Crystal; Symmetry; Case; Theory; Remark; Substitutional energy [eV]
InAlAsSb; Pm, monoclinic; Se substituting for Sb (Se_Sb) (next to 1 Al and 3 In), on 1 of 6 sublattice sites; PET-OMat-S (machine-learned potential); -; -0.87
Ti3AlC2 MAX phase; -; Cl substituting for C (Cl_C), on 1 of 16 sublattice sites; DFT-HSE06; -; 2.18
Cu2CdSiS4; Pmn21, orthorhombic; Na substituting for Cd (Na_Cd), on 1 of 4 sublattice sites; PBEsol+D3; doubtful: it includes the strain energy of another functional's geometry; -0.53
CsKIn2Pb2; P4mm, tetragonal; Sr substituting for K (Sr_K), on 1 of 4 sublattice sites; DFT-HSE06; doubtful; -0.57